First-principles data

formula  space group  case  functional  remark  result  measured
Ag1 Ga1(010) surface  Pmmn, No. 59  -  r2SCAN  on (010), O next to Ga, H to Ag  Ea(H2O* dissociation, r2SCAN) 1.31 eV; dissociative adsorption barrier of gas-phase H2O (r2SCAN) 1.16 eV; r2SCAN saddle-point energy for H2O dissociation 1.159 eV  -
Pd5Al6  P-3m1  -  r2SCAN  -  shear modulus G 58 GPa; E-modulus 153 GPa  -
Al1 Pt6 Sn1(112) surface  P4/mmm, No. 123  -  r2SCAN  on (112), with the saddle 0.13 eV below the gas  dissociative adsorption barrier of gas-phase H2O (r2SCAN) 0.00 eV  -
Hf3 Li4 S8  R-3m, No. 166  -  G0W0 from r2SCAN  -  one-shot GW band gap 1.88 eV  -
K2Ag2GeSe4  Fddd  -  HSE06  -  calculated band gap Eg 2.03 eV  K2Ag2GeSe4 (orthorhombic): band gap 2.0 eV
O8 Pb6 Sn1  F-43m, No. 216  -  r2SCAN  -  formation energy from the elements -1.30 eV per atom  -
Co2 Ru1 Sn1(111) surface  Fm-3m, No. 225  -  r2SCAN  -  E_surf 1.71 J/m2  -
As1 P3 Sn2 Zn2(201) surface  C2, No. 5  -  r2SCAN  -  E_surf 0.84 J/m2  -
Mg3 Se1 Te2  Cmc21, No. 36  -  HSE06  -  calculated min. direct gap 3.31 eV; calculated band gap with SOC 3.07 eV; ρ 3.62 g cm⁻³; energy above the convex hull of competing phases 8 meV per atom  -
scheelite-type strontium molybdate  -  -  r2SCAN+U  -  formation energy from the elements -2.68 eV per atom  formation enthalpy -1561.1 kJ/mol (298 K)
BaGa2Se4  Cccm  -  r2SCAN+rVV10  -  shear modulus G 18 GPa; E-modulus 46 GPa  -
Bi1 Te2 Y3  Immm, No. 71  -  r2SCAN  -  mean atomic volume 30.1 A^3/atom  -
Al1 Au11 Ca1  C2/m, No. 12  -  r2SCAN  -  calculated band gap Eg 0.00 eV  -
MnAl2Si  P21/c  -  r2SCAN  -  ρ 3.84 g cm⁻³; energy above the convex hull of competing phases 88 meV per atom; cohesive energy 3.93 eV per atom  -
Ba3(AsO4)2  R-3m  (0001) surface  G0W0 from r2SCAN, with the vacuum from r2SCAN  -  E_vac − E_CBM (G_0W_0) -0.91 eV; ionisation energy of the most stable surface (G₀W₀) 6.42 eV  -
Ag3 N1 O3 Se1  R3c, No. 161  -  HSE06  -  calculated min. direct gap 2.23 eV; calculated band gap with SOC 2.03 eV; ρ 6.14 g cm⁻³; energy above the convex hull of competing phases 334 meV per atom  -
Gd7 Ni2 Te2  Imm2, No. 44  -  HSE06  -  calculated band gap Eg 0.00 eV  -
chalcopyrite silver indium selenide  I-42d, No. 122  neutral v_Ag center  r2SCAN+rVV10  -  vacancy-induced change in total magnetic moment 0.00 μB  -
AgTaWO6  Ima2  -  HSE06  -  calculated min. direct gap 4.22 eV  -
B1 Hf4 N3  Pm-3m, No. 221  -  PBEsol  -  magnetic moment per atom 0.00 Bohr magnetons per atom  -
Hf5 N4 Sc1  C2/m, No. 12  -  LDA  -  shear modulus G 114 GPa; E-modulus 291 GPa  -
Mg2SnGeN4  Pc  -  HSE06  -  mean atomic volume 12.7 A^3/atom  -
Fe3 Ni6 Zn1(001) surface  P21/m, No. 11  -  r2SCAN  -  electron work function 4.25 eV  -
As3 Cs1 Hf2 O12  R-3c, No. 167  -  r2SCAN  -  magnetic moment per atom 0.00 Bohr magnetons per atom  -